Calculated properties

| crystal | symmetry | functional | formation energy [eV atom⁻¹] |
|---|---|---|---|
| tetragonal BaSr3In4N4 | I4mm, No. 107 | HSE | -0.38 |